## β-Si3N4(0001) surface with 6.0 NH2/nm² and 6.0 NH/nm², reaction N-H* + Ni(acac)2 → N-Ni(acac)* + Hacac (first ligand exchange), lateral cell area of 1.50 nm²
transition-state theory on ωB97M-V//r2SCAN+rVV10 results
remark: r2SCAN+rVV10 missed its lab check on barriers; a spin crossing wasn't calculated; the products lie above the transition state
log10 k_ads→TS (k in s⁻¹) at 100 °C: -11.7
log10 k_ads→TS (k in s⁻¹) at 200 °C: -6.5
log10 k_ads→TS (k in s⁻¹) at 300 °C: -3.1
log10 k_ads→TS (k in s⁻¹) at 400 °C: -0.7

## geminal-silanol-terminated α-quartz SiO2(0001) (9.7 OH nm⁻²), etch step (*O)2SiF(OH) + HF(g) + NH3(g) → (*O)2SiF2 + H2O(g) + NH3(g) (HF replacing OH, with NH3 as the proton's relay), 1.44 nm² slab model
transition-state theory on HSE06-D3(BJ)//r2SCAN+rVV10 results
remark: r2SCAN+rVV10 missed its lab check on barriers; a higher saddle may lie on the way; a proton is already shared or passed in the adsorbed state; the products lie above the transition state; the saddle covers only a later part of the step; the saddle may be that of another motion
log10 of the elementary-step rate constant in s⁻¹ from the adsorbed state at T = 25 °C: 1.0
log10 of the elementary-step rate constant in s⁻¹ from the adsorbed state at T = 250 °C: 6.8
log10 of the elementary-step rate constant in s⁻¹ from the adsorbed state at T = 600 °C: 9.9

## TaN(0001) (θ phase), NH-terminated with every next-layer N site filled by NH, reaction N-TaCl4* + H → N-TaCl3* + HCl (ligand's removal by a hydrogen atom; following N-H* + TaCl5 → N-TaCl4* + HCl; the grafted Ta is bonded to one N of the surface), lateral cell area of 0.89 nm²
transition-state theory on rev-vdW-DF2//r2SCAN+rVV10 results
remark: not checked against measurements; its electronic state is in doubt
log10 k_ads→TS (k in s⁻¹) at 100 °C: 11.3
log10 k_ads→TS (k in s⁻¹) at 200 °C: 11.5

## chlorinated α-Al2O3(0001) with surface densities of 5.1 nm⁻² terminal Cl and 5.1 nm⁻² bridging OH, reaction O-H* + SiH(NMe2)3 → O-SiH(NMe2)2* + HNMe2 (first ligand exchange), lateral cell area of 1.37 nm²
transition-state theory on rev-vdW-DF2//r2SCAN+rVV10 results
remark: r2SCAN+rVV10 missed its lab check on barriers
common logarithm of the rate constant in s⁻¹ for going from an intermediate over the barrier at 100 °C: -25.7
common logarithm of the rate constant in s⁻¹ for going from an intermediate over the barrier at 200 °C: -17.5
common logarithm of the rate constant in s⁻¹ for going from an intermediate over the barrier at 300 °C: -12.1
common logarithm of the rate constant in s⁻¹ for going from an intermediate over the barrier at 400 °C: -8.3

## fluorine-passivated Si(100)-2×1 surface with one fluorine atom on each dimer atom, etch step (*Si)SnF3 → *SiF + SnF2(g) (SnF2 leaving; once the site has reacted with 2 F2; Sn in place of the reacting Si atom), 1.18 nm² slab model
transition-state theory on HSE06-D3(BJ)//r2SCAN+rVV10 results
remark: r2SCAN+rVV10 missed its lab check on barriers
log10 of the barrier-crossing rate constant in s⁻¹ at 25 °C: -0.1
log10 of the barrier-crossing rate constant in s⁻¹ at 250 °C: 5.4
log10 of the barrier-crossing rate constant in s⁻¹ at 600 °C: 8.4

## bare TiN(100), reaction TiCl3* → TiCl2* + Cl* (further dissociation; following TiCl4 → TiCl3* + Cl*; the grafted Ti is bonded to one N of the surface), 1.16 nm² cell
transition-state theory on rev-vdW-DF2//r2SCAN+rVV10 results
remark: not checked against measurements
log10(k/s⁻¹) at 100 °C: -2.1
log10(k/s⁻¹) at 200 °C: 1.0
log10(k/s⁻¹) at 300 °C: 3.1
log10(k/s⁻¹) at 400 °C: 4.5

## fluorinated bixbyite In2O3(111), F areal density 3.4 × 10¹⁴ cm⁻², ligand transfer F* + HBr → Br* + HF, which hands Br to a top In atom (originally bonded to 3 O and 3 F), A = 1.78 nm² per surface cell
transition-state theory on ωB97M-V//r2SCAN+rVV10 results
remark: r2SCAN+rVV10 missed its lab check on barriers; a barrierless path may exist; the reagent may bind far more strongly at the surface's O
log10 k_ads→TS (s⁻¹) at 150 °C, adsorbed state as reactant: 5.6
log10 k_ads→TS (s⁻¹) at 250 °C, adsorbed state as reactant: 6.7
log10 k_ads→TS (s⁻¹) at 350 °C, adsorbed state as reactant: 7.4

## InN(0001) 2×2 (N adatoms, H-covered), reaction NH2(g) + H* → NH3(g) (abstraction by a radical) at a surface N adatom, lateral cell area of 1.30 nm²
transition-state theory on r2SCAN+rVV10 results
remark: this method missed its lab check on barriers; the products lie above the transition state; the surface has already gained unpaired spins
log10 k_ads→TS (k in s⁻¹) at 400 °C: 10.3
log10 k_ads→TS (k in s⁻¹) at 550 °C: 10.9
log10 k_ads→TS (k in s⁻¹) at 700 °C: 11.3